First-principles data

Calculations on calcium palladium germanide (Ca₂Pd₃Ge) (R-3m, No. 166) (single-crystalline, specularity parameter p = 0, average over crystal orientations) with r2SCAN + a Boltzmann size-effect model (remark: not checked against measurements; its bulk resistivity comes from a calculation that missed its lab check) yield a ρ_film (5 nm, 295 K) of 36.4 μΩ·cm, a ρ_film (10 nm, 295 K) of 26.0 μΩ·cm, a ρ_film (20 nm, 295 K) of 20.2 μΩ·cm and a ρ_film (50 nm, 295 K) of 16.6 μΩ·cm. With r2SCAN + a Boltzmann size-effect model, we obtain for lanthanum osmium silicide (LaOs₂Si₂) (I4/mmm, No. 139) (single-crystalline, (100) top surface, in-plane current with I ⟂ [010], specularity parameter p = 0 at all surfaces) (remark: not checked against measurements; its bulk resistivity comes from a calculation that missed its lab check) a ρ_film (5 nm, 295 K) of 18.2 μΩ·cm, a ρ_film (10 nm, 295 K) of 14.9 μΩ·cm and a ρ_film (20 nm, 295 K) of 13.0 μΩ·cm. Calculations on YMgCu4 (F-43m) ((111) top surface, current along [10-1], single crystal with fully diffuse surfaces) with r2SCAN + a Boltzmann size-effect model (remark: not checked against measurements; its bulk resistivity comes from a calculation that missed its lab check) yield a ρ_film (5 nm, 295 K) of 27.1 μΩ·cm, a ρ_film (10 nm, 295 K) of 20.0 μΩ·cm and a ρ_film (20 nm, 295 K) of 16.5 μΩ·cm. Calculations on Ni2In3 (P-3m1) ((10-10) top surface, current along [-12-10], single crystal with fully diffuse surfaces) with r2SCAN + a Boltzmann size-effect model (remark: not checked against measurements; its bulk resistivity comes from a calculation that missed its lab check) yield a ρ_film (5 nm, 295 K) of 20.2 μΩ·cm, a ρ_film (10 nm, 295 K) of 13.7 μΩ·cm and a ρ_film (20 nm, 295 K) of 10.1 μΩ·cm. With r2SCAN + a Boltzmann size-effect model, we obtain for CrB-type VB (single-crystalline, (001) top surface, I ∥ [100], specularity parameter p = 0 at all surfaces) (remark: not checked against measurements; its bulk resistivity comes from a calculation that missed its lab check) a ρ_film (5 nm, 295 K) of 32.6 μΩ·cm, a ρ_film (10 nm, 295 K) of 23.7 μΩ·cm and a ρ_film (20 nm, 295 K) of 18.6 μΩ·cm. Calculations on LiPtGa2 (Fm-3m) ((110) top surface, current in that plane and perpendicular to [1-10], single crystal with fully diffuse surfaces) with r2SCAN + a Boltzmann size-effect model (remark: not checked against measurements; its bulk resistivity comes from a calculation that missed its lab check) yield a ρ_film (5 nm, 295 K) of 19.7 μΩ·cm, a ρ_film (10 nm, 295 K) of 15.5 μΩ·cm and a ρ_film (20 nm, 295 K) of 13.1 μΩ·cm. Calculations on intermetallic Ni₂Ga₃ (P-3m1, No. 164) (single-crystalline, specularity parameter p = 0, average over crystal orientations) with RPBE + a Boltzmann size-effect model (remark: not checked against measurements; its bulk resistivity comes from a calculation that missed its lab check) yield a ρ_film (5 nm, 295 K) of 23.0 μΩ·cm, a ρ_film (10 nm, 295 K) of 16.5 μΩ·cm, a ρ_film (20 nm, 295 K) of 12.9 μΩ·cm and a ρ_film (50 nm, 295 K) of 10.6 μΩ·cm. With RPBE + a Boltzmann size-effect model, we obtain for B2 PdAl (single-crystalline, specularity parameter p = 0, average over crystal orientations) (remark: not checked against measurements; its bulk resistivity comes from a calculation that missed its lab check) a ρ_film (5 nm, 295 K) of 16.9 μΩ·cm, a ρ_film (10 nm, 295 K) of 12.8 μΩ·cm, a ρ_film (20 nm, 295 K) of 10.6 μΩ·cm and a ρ_film (50 nm, 295 K) of 9.22 μΩ·cm. Calculations on 4H-Ag (P6₃/mmc, No. 194) (single-crystalline, (11-20) top surface, I ∥ [1-100], specularity parameter p = 0 at all surfaces) with r2SCAN + a Boltzmann size-effect model yield a ρ_film (5 nm, 295 K) of 12.1 μΩ·cm, a ρ_film (10 nm, 295 K) of 7.28 μΩ·cm and a ρ_film (20 nm, 295 K) of 4.63 μΩ·cm. With RPBE + a Boltzmann size-effect model, we obtain for lutetium nickel boride (LuNi₄B) (P6/mmm, No. 191) (single-crystalline, specularity parameter p = 0, average over crystal orientations) (remark: not checked against measurements; its bulk resistivity comes from a calculation that missed its lab check) a ρ_film (5 nm, 295 K) of 41.5 μΩ·cm, a ρ_film (10 nm, 295 K) of 31.7 μΩ·cm, a ρ_film (20 nm, 295 K) of 26.4 μΩ·cm and a ρ_film (50 nm, 295 K) of 23.3 μΩ·cm. With r2SCAN + a Boltzmann size-effect model, we obtain for body-centered cubic Mg (single-crystalline, (110) top surface, I ∥ [1-11], specularity parameter p = 0 at all surfaces) (remark: the phonons aren't converged; the lattice has imaginary phonons at 295 K in one or more functionals) a ρ_film (5 nm, 295 K) of 13.5 μΩ·cm, a ρ_film (10 nm, 295 K) of 10.1 μΩ·cm and a ρ_film (20 nm, 295 K) of 8.11 μΩ·cm. Calculations on B2 RuAl (Pm-3m, No. 221) (single-crystalline, specularity parameter p = 0, average over crystal orientations) with RPBE + a Boltzmann size-effect model (remark: not checked against measurements; its bulk resistivity comes from a calculation that missed its lab check) yield a ρ_film (5 nm, 295 K) of 13.0 μΩ·cm, a ρ_film (10 nm, 295 K) of 10.1 μΩ·cm, a ρ_film (20 nm, 295 K) of 8.61 μΩ·cm and a ρ_film (50 nm, 295 K) of 7.75 μΩ·cm. Calculations on lithium carbide (LiC₆) (P6/mmm, No. 191) (single-crystalline, (10-11) top surface, in-plane current with I ⟂ [-12-10], specularity parameter p = 0 at all surfaces) with r2SCAN + a Boltzmann size-effect model (remark: not checked against measurements; its bulk resistivity comes from a calculation that missed its lab check) yield a ρ_film (5 nm, 295 K) of 32.5 μΩ·cm, a ρ_film (10 nm, 295 K) of 21.4 μΩ·cm and a ρ_film (20 nm, 295 K) of 15.1 μΩ·cm. Calculations on B19 MoRh (Pmma) ((010) top surface, current along [100], single crystal with fully diffuse surfaces) with PBEsol + a Boltzmann size-effect model (remark: not checked against measurements; its bulk resistivity comes from a calculation that missed its lab check; the lattice has imaginary phonons at 295 K in one or more functionals) yield a ρ_film (5 nm, 295 K) of 16.3 μΩ·cm, a ρ_film (10 nm, 295 K) of 13.9 μΩ·cm and a ρ_film (20 nm, 295 K) of 12.6 μΩ·cm. Calculations on CrB-type ScSi (Cmcm) ((011) top surface, current in that plane and perpendicular to [100], single crystal with fully diffuse surfaces) with r2SCAN + a Boltzmann size-effect model (remark: not checked against measurements; its bulk resistivity comes from a calculation that missed its lab check) yield a ρ_film (5 nm, 295 K) of 73.3 μΩ·cm, a ρ_film (10 nm, 295 K) of 49.7 μΩ·cm and a ρ_film (20 nm, 295 K) of 37.9 μΩ·cm. Calculations on D023 Al₃Zr (upper face (101), I parallel to the (101) plane and ⊥ [010], single grain, diffuse surfaces (p = 0), ZrAl3-type (D0_23)) with r2SCAN + a Boltzmann size-effect model (remark: not checked against measurements; its bulk resistivity comes from a calculation that missed its lab check) yield a ρ_film (5 nm, 295 K) of 45.8 μΩ·cm, a ρ_film (10 nm, 295 K) of 31.7 μΩ·cm and a ρ_film (20 nm, 295 K) of 23.9 μΩ·cm.